{"compound": "(001)-oriented monoclinic HfO2 between two (111)-oriented TiN electrodes", "system": "Hf atom (bonded to 5 O at 2.02 to 2.40 Å; 2.6 Å into the monoclinic HfO2(001) from the electrode's outer plane) in a stack", "method": "r2SCAN meta-GGA", "remark": "one small model of the interface", "ground-state Bader charge of Hf [e]": 2.20, "number of extra electrons on the core-ionised atom in bands within approximately 1 eV of the Fermi level": 0.28}
{"compound": "(0001)-oriented β-Si3N4 with surface concentrations of 6.0 × 10¹⁴ NH2/cm² and 6.0 × 10¹⁴ NH/cm²", "system": "Hf atom (in Br3Hf; bonded to 3 Br, and to 4 N of the surface) of the adsorbed product of the step N-H* + HfBr4 → N-HfBr3* + HBr, adsorbed at an areal density of 0.67/nm²", "method": "r2SCAN on r2SCAN+rVV10 geometries", "remark": "the product may have lower forms", "ground-state Bader charge of Hf [e]": 2.39}
{"compound": "hydroxylated monoclinic HfO2(-111), with 2.3 terminal OH and 2.3 bridging OH per nm²", "system": "surface Hf atom (bonded to 6 O, and to N of the adsorbate; 1.9 Å below the adsorbate-free surface's top heavy atom) beside intact adsorbed NF3, coverage 0.76 per nm²", "method": "r2SCAN on r2SCAN+rVV10 geometries", "remark": "at best metastable, as a reacted form is lower", "ground-state Bader charge of Hf [e]": 2.63, "Q_Bader of Hf (final state, incl. core-hole charge) [e]": 2.76}
{"compound": "dried amorphous SiO2 surface with strained, exposed Si and a free OH density of 1.4 nm⁻²", "system": "Hf atom (bonded to 4 O, and to O of the surface) of intact adsorbed Hf(OMe)4, adsorbed at an areal density of 0.69/nm²", "method": "r2SCAN on r2SCAN+rVV10 geometries", "remark": "one small patch, and a learned potential made the glass; the surface is metastable, as it has a lower form; at best metastable, as a reacted form is lower", "ground-state Bader charge of Hf [e]": 2.58, "Q_Bader of Hf (final state, incl. core-hole charge) [e]": 2.71, "core-hole-induced increase in the adsorbate's Bader electron count (overestimates CT)": 0.22}
{"compound": "HfSiO4", "space_group": "I41/amd", "system": "N on O's site next to a vacancy of O, charge +1, atom: Hf with 6 O at 2.03 to 2.27 Å and 1 N at 2.15 Å, 2.2 Å from the defect", "method": "r2SCAN meta-GGA", "ground-state Bader charge of Hf [e]": 2.69, "shift in the QTAIM atomic charge of Hf from its value in the defect-free crystal [e]": -0.05}
{"compound": "ordered Hf0.5Zr0.5O2", "space_group": "Pc", "system": "Y_Zr–v_O, polar orthorhombic phase, Hf and Zr in alternate (001) planes, charge +1, on the O site with 2 Zr at 2.04 to 2.16 Å and 1 Hf at 2.13 Å, atom: Hf with 6 O at 2.02 to 2.16 Å, 2.4 Å from the defect", "method": "r2SCAN meta-GGA", "ground-state Bader charge of Hf [e]": 2.60, "shift in the QTAIM atomic charge of Hf from its value in the defect-free crystal [e]": -0.06}
{"compound": "F–Si(111) (one Si–F bond per top-layer atom)", "system": "Hf atom (in Cl3Hf; bonded to 3 Cl, and to 2 F of the surface) of reacted HfCl4 (split into Cl3FHf (with F from the slab, on F) and Cl (on Si)), adsorbed at an areal density of 0.87/nm²", "method": "r2SCAN on r2SCAN+rVV10 geometries", "remark": "an idealized termination; other products may be lower", "ground-state Bader charge of Hf [e]": 2.44, "Q_Bader of Hf (final state, incl. core-hole charge) [e]": 2.49, "core-hole-induced increase in the adsorbate's Bader electron count (overestimates CT)": 0.23}
{"compound": "clean Rh(111)", "system": "Hf atom (in C6H18HfN3; bonded to 3 N, and to 3 Rh of the surface) of the adsorbed product of the step Hf(NMe2)4 → Hf(NMe2)3* + NMe2*, adsorbed at an areal density of 1.01/nm²", "method": "r2SCAN on r2SCAN+rVV10 geometries", "remark": "the product may have lower forms", "ground-state Bader charge of Hf [e]": 2.10, "Q_Bader of Hf (final state, incl. core-hole charge) [e]": 1.89, "core-hole-induced increase in the adsorbate's Bader electron count (overestimates CT)": 1.04}
{"compound": "one Hf atom on free-standing pristine graphene", "system": "where it lands", "method": "r2SCAN+rVV10", "net Bader charge of Hf [e]": 0.74, "nearest-neighbor Hf–C distance [Å]": 2.47}
{"compound": "gaseous tetrakis(ethylmethylamido)hafnium (Hf(NEtMe)4)", "system": "Hf atom (bonded to 4 N), isolated gas-phase molecule", "method": "r2SCAN on r2SCAN+rVV10 geometries", "ground-state Bader charge of Hf [e]": 2.32, "Q_Bader of Hf (final state, incl. core-hole charge) [e]": 2.30}
{"compound": "lone Hf atom on a substrate-free pristine 1H-NbS2 single layer", "system": "adsorbed state, relaxed", "method": "rev-vdW-DF2", "net Bader charge of Hf [e]": 1.63, "Hirshfeld spin population of Hf, N↑ − N↓ [μB]": 0.00, "N↑ − N↓ [μB]": 0, "nearest-neighbor Hf–S distance [Å]": 2.32, "nearest-neighbor Hf–Nb distance [Å]": 3.13}
{"compound": "W(001)/o-Hf0.5Zr0.5O2/W(001) capacitor with an excess of 6.0 O/nm²", "system": "Hf atom (bonded to 7 O at 2.06 to 2.33 Å; 5.4 Å into the orthorhombic Hf0.5Zr0.5O2 from the electrode's outer plane that the polarization points towards) in a stack", "method": "r2SCAN meta-GGA", "remark": "one small model of the interface; the stack has a lower, rebuilt form", "ground-state Bader charge of Hf [e]": 2.73}